Calculated properties

hexagonal niobium disilicide (0001) surface, slab thickness = 8.8 Å
functional: PBEsol
average distance from each atom to its closest neighbor: 2.562 Å
geometric slab thickness excluding atomic radii: 6.596 Å
minimum nearest-neighbour distance: 2.539 Å

GaAl2As3 (100) surface in #44, slab thickness = 6.1 Å
functional: LDA
electron affinity (EA): 5.0 eV

β-lanthanum metal, neutral interstitial oxygen (O_{i}), 36-atom cell, chemical potentials of the pure elements
functional: WC
remark: doubtful: it includes the strain energy of another functional's geometry
formation energy: -5.6 eV

BN in Fmm2
functional: r2SCAN
remark: doubtful: it includes the strain energy of another functional's geometry
E_form: -1.4 eV/atom
experimental value: BN (hexagonal, P63/mmc): formation enthalpy -60.2 kcal/mol, or -1.31 eV/atom (298 K, fluorine combustion calorimetry)

Sn3SiGe3C in #156
functional: LDA
remark: doubtful: it includes the strain energy of another functional's geometry
ΔH_mix relative to Sn3SiGe4 (P3m1) and Sn3SiC4 (P3m1): 265.1 meV per atom

SiC (carborundum) in #44, neutral vacant carbon site (Vac_{C}) (site 3 of 3), 30-atom supercell
functional: PBEsol
DOS within ~0.4 eV of E_F: 0.134 states/eV per atom

chalcopyrite CuAlS2 in I-42d, (110) surface, 5.7 Å film
functional: PBE+D3
remark: doubtful: it includes the strain energy of another functional's geometry
surface energy per unit area: 0.7 J/m2

Ge2Si5 in #160
functional: PBEsol
calculated widest DOS gap near the Fermi level E_F: 0.341 eV
calculated HOMO-LUMO gap: 0.341 eV

WMoGe2Si2 in #99
functional: PBEsol
DOS within ~0.2 eV of E_F: 0.160 states/eV per atom

cubic mercuric telluride in #216
functional: PBEsol
lattice parameter a: 6.510 Å
density: 7.902 g cm⁻³
average distance from each atom to its closest neighbor: 2.819 Å
mean Te–neighbor distance (4 nearest neighbors): 2.819 Å
experimental value: a = 6.429 Å (sphalerite, 298 K), density 8.17 g/cm³

wurtzite silver(I) bromide (11-20) surface, slab thickness = 4.4 Å
functional: PBE0+D3(BJ)
calculated E_g^dir: 4.148 eV
experimental value: bulk AgBr (phase not stated): smallest direct gap 4.44 eV (4.2 K, exciton peak plus binding energy, optical absorption)

GaAlTe2, silicon-on-gallium substitution (Si_{Ga}) in a sheet, biaxially strained in plane by -0.8%, doped at 1 in 9
functional: PBEsol
lattice parameter a: 4.014 Å
thickness excluding van der Waals radii: 5.148 Å
average distance from the impurity site to the 4 nearest atoms: 2.553 Å
per-atom area change ΔA/A_0: 0.000 %

CdZn5O6 in #156, iron-on-zinc substitution (Fe_{Zn}) (site 2 of 5), sublattice concentration 1/20
functional: LDA+U
remark: doubtful: the moment doesn't fit the electron count, so bands are partly filled on this k-mesh
total spin magnetic moment of the cell: 4.875 μB
maximum spin magnetic moment on a single atom: 4.084 μB

TaNbO5 in #26
functional: PBEsol
calculated bandgap: 2.7 eV

Ge2Si5C in #6, neutral vacant silicon site (Vac_{Si}) (site 3 of 5), 32-atom supercell
functional: PBEsol
DOS within ~0.4 eV of E_F: 0.232 states/eV per atom

Sc4AlInN6 in #12
functional: LDA
calculated widest DOS gap near the Fermi level E_F: 0.837 eV
calculated HOMO-LUMO gap: 0.837 eV

Pd2Si (dipalladium silicide) in #157, zinc-on-silicon substitution (Zn_{Si}) (site 2 of 2), sublattice concentration 1/9
functional: r2SCAN+rVV10
remark: doubtful: it includes the strain energy of another functional's geometry
energy of substitution: 1.3 eV

SrGa2H2 in P-3m1, Ta substituting for Sr, 1 in 8
functional: PBE
remark: doubtful
energy of substitution: 4.7 eV

Pt2GeSi (010) surface in #26, slab thickness = 18.2 Å
functional: r2SCAN
remark: doubtful: it includes the strain energy of another functional's geometry
surface energy per unit area: 1.8 J/m2

Ni3Al4 (110) surface in #12, slab thickness = 3.6 Å
functional: MEAM (force field)
surface energy per unit area: 1.3 J/m2

LaMn2Si2 (101) surface in #139, slab thickness = 7.4 Å
functional: PBEsol
DOS within ~0.2 eV of E_F: 0.855 states/eV per atom
spin polarisation of the electronic states near the Fermi level: -5.84 %
maximum spin magnetic moment on a single atom: 2.580 μB

NbWSe2Te2 in #187
functional: PBE+D3(BJ)
lattice parameter a: 3.395 Å
lattice parameter c: 13.54 Å

SrSnS3 (010) surface in #62, slab thickness = 7.7 Å
functional: PBEsol
electron affinity (EA): 4.4 eV

A15 Ti3Au, silver-on-gold substitution (Ag_{Au}), sublattice concentration 1/8
functional: optB86b-vdW
remark: doubtful: it includes the strain energy of another functional's geometry
energy of substitution: 1.5 eV

Li2PdGa in F-43m, (110) surface, 6.4 Å film
functional: LDA
electron work function: 3.8 eV

MgZnSiGeO6 in #146
functional: HSEsol
remark: doubtful: it includes the strain energy of another functional's geometry
ΔH_mix relative to MgZnGe2O6 (R3) and MgZnSi2O6 (R3): 5.620 meV per atom

theta-aluminium oxide (100) surface, slab thickness = 17.4 Å
functional: LDA
ionisation energy: 7.2 eV

Ga2TeSe in P3m1, sheet, 1 layer
functional: r2SCAN
remark: doubtful: it includes the strain energy of another functional's geometry
E_form: -0.5 eV/atom

HfZr2Ti3N6 (100) surface in #12, slab thickness = 4.7 Å
functional: optB88-vdW
electron work function: 3.1 eV

Pb5SSe4 in Immm
functional: PBE
modulus of rigidity (Hill average): 27.65 GPa
Young's modulus E in the Hill approximation: 69.55 GPa
Poisson's ratio (Voigt–Reuss–Hill average): 0.258
polycrystalline longitudinal elastic wave velocity v_l: 3.295 km/s
transverse sound velocity v_t of the polycrystalline aggregate: 1.883 km/s

delta-titanium mononitride
functional: r2SCAN
DOS within ~0.2 eV of E_F: 0.409 states/eV per atom
average Fermi velocity: 7.266 10⁵ m/s

TaSiC2 in P3m1, V substituting for Si, 1 in 9
functional: PBEsol
lattice parameter a: 3.219 Å
lattice parameter c: 5.446 Å
average distance from the impurity site to the 4 nearest atoms: 2.019 Å
atomic volume change ΔΩ/Ω_0: 0.186 %